First-principles data

compound  symmetry  case  functional  remark  result
Co5Cu7  Cmmm  -  optB88-vdW  doubtful: it includes the strain energy of another functional's geometry  E_form 0.14 eV per atom
tetragonal TaPdHg2  P4/mmm, No. 123  keeping the ZrPdHg2 lattice  r²SCAN  -  ⟨d_NN⟩ 2.938 Å; mean distance d_avg of the 12 nearest atoms from the Ta site 3.046 Å
trigonal RbTlZn2As2  P-3m1, No. 164  -  PET-OMat-S (machine-learned potential)  -  isotropic shear modulus μ (Hill approximation) 22.65 GPa; Hill-averaged Young's modulus 55.31 GPa; C11 93.94 GPa; C12 25.68 GPa; C13 10.67 GPa; C33 42.62 GPa
monoclinic K2Li2HfTe4  C2/m, No. 12  -  AM05  -  computed band gap E_g 0.42 eV
tetragonal PdIn5  P4/mmm, No. 123  uniaxially strained by +1.5% along [110]  LDA  -  atomic volume 24.1 Å³/atom
BaCa3S4  P4/mmm  -  MS0  -  electron effective mass m* 0.46 mₑ
tetragonal CoAu2Ni2  I4mm, No. 107  -  PET-OMat-S (machine-learned potential)  -  minimum optical phonon frequency ω_min at the Γ point (imaginary modes negative) 67.32 cm-1
trigonal Hf3PtS8  P-3m1, No. 164  -  rev-vdW-DF2  -  directional harmonic mean hole mass ⟨1/m_h*⟩⁻¹ 0.942 mₑ
triclinic ordered AgTe0.25Se0.25S1.5  P1, No. 1  -  GAM  -  atomic volume 26.4 Å³/atom
orthorhombic HfSnO4  Pmn21, No. 31  uniaxially strained by +1% along [001]  GGA-PBEsol  -  computed E_g^dir 2.279 eV
tetragonal Fe2Ni5Zn  I4/mmm, No. 139  -  PBEsol+DMFT  -  maximum long-time d-shell magnetic moment in the paramagnetic phase 2.069 Bohr magnetons; max. d-shell μ_inst 2.491 Bohr magnetons
tetragonal ordered Cd0.25Zn0.5Hg0.25S  I-4, No. 82  -  HSE  -  E_form -0.70 eV per atom